Simulation summary

We ran rev-vdW-DF2 on the conversion of adsorbed C2H5 and adsorbed oxygen into adsorbed CH3CH and adsorbed OH on Ru(0001) (remark: not checked against measurements) and found that its reaction energy (each species adsorbed separately) is 0.28 eV.

When Mo(CO)2(NO)* → Mo(CO)2* + NO* on Mo(111) is calculated with optB88-vdW//rev-vdW-DF2 (remark: this method puts whole depositions too far uphill), the reaction energy (each species adsorbed separately) is 0.05 eV.